DFT results

With r2SCAN meta-GGA, we obtain for RuScSn₂ in I4/mmm an electrons per atom (filled shells, Sc 3d) of 1.8, a band centre from the Fermi level (filled shells, Sc 3d) of -2.25 eV, an electrons per atom (filled shells, Ru 4d) of 7.6, a band centre from the Fermi level (filled shells, Ru 4d) of -2.22 eV, an electrons per atom (filled shells, Sn 5s) of 1.5 and a band centre from the Fermi level (filled shells, Sn 5s) of -7.49 eV.
Calculations on CdHgSTe in R3m with r2SCAN+rVV10 yield an electrons per atom (filled shells, Te 5p) of 4.9, a band centre from the Fermi level (filled shells, Te 5p) of -2.49 eV, an electrons per atom (filled shells, S 3p) of 5.1 and a band centre from the Fermi level (filled shells, S 3p) of -3.28 eV.
Calculations on Au₄Zn₅ in I4/mmm with r2SCAN meta-GGA yield an electrons per atom (filled shells, Au 5d) of 9.8, a band centre from the Fermi level (filled shells, Au 5d) of -5.11 eV, an electrons per atom (filled shells, Zn 3d) of 10 and a band centre from the Fermi level (filled shells, Zn 3d) of -7.97 eV.
With r2SCAN meta-GGA, we obtain for LuCrB4 in Pbam an electrons per atom (filled shells, B 2p) of 2.5 and a band centre from the Fermi level (filled shells, B 2p) of -4.69 eV.
Calculations on BrF₃Th in Pnma with r2SCAN meta-GGA yield an electrons per atom (filled shells, F 2p) of 5.4 and a band centre from the valence band top (filled shells, F 2p) of -4.44 eV.
Calculations on Rb6Au4F in P4/mnc with r2SCAN meta-GGA yield an electrons per atom (filled shells, Rb 4p) of 6.0, a band centre from the Fermi level (filled shells, Rb 4p) of -12.98 eV, an electrons per atom (filled shells, Au 5d) of 9.9, a band centre from the Fermi level (filled shells, Au 5d) of -4.06 eV, an electrons per atom (filled shells, F 2p) of 5.8 and a band centre from the Fermi level (filled shells, F 2p) of -5.69 eV.
Calculations on BiCdF₆ in P-31c with r2SCAN meta-GGA yield an electrons per atom (filled shells, F 2p) of 5.6 and a band centre from the valence band top (filled shells, F 2p) of -3.59 eV.
With r2SCAN+rVV10, we obtain for BiPbRb in Imm2 an electrons per atom (filled shells, Rb 4p) of 6.0, a band centre from the Fermi level (filled shells, Rb 4p) of -12.42 eV, an electrons per atom (filled shells, Pb 6s) of 1.8, a band centre from the Fermi level (filled shells, Pb 6s) of -8.20 eV, an electrons per atom (filled shells, Pb 6p) of 2.5 and a band centre from the Fermi level (filled shells, Pb 6p) of -2.19 eV.
Calculations on Cu₄GeSn₃Sr₂ in P-4m2 with r2SCAN meta-GGA yield an electrons per atom (filled shells, Ge 4s) of 1.7, a band centre from the Fermi level (filled shells, Ge 4s) of -8.16 eV, an electrons per atom (filled shells, Ge 4p) of 3.2 and a band centre from the Fermi level (filled shells, Ge 4p) of -2.85 eV.
Calculations on CuF₇Sb in Imma with r2SCAN+U yield an electrons per atom (filled shells, F 2p) of 5.6 and a band centre from the valence band top (filled shells, F 2p) of -2.53 eV.
Calculations on BaAg2SbSe4 in I222 with r2SCAN+rVV10 yield an electrons per atom (filled shells, Sb 5p) of 2.5, an electrons per atom (filled shells, Se 4p) of 4.8 and a band centre from the Fermi level (filled shells, Se 4p) of -3.21 eV.
With r2SCAN meta-GGA, we obtain for BeNa₂O₂ in P2₁/c an electrons per atom (filled shells, O 2p) of 5.2 and a band centre from the valence band top (filled shells, O 2p) of -1.49 eV.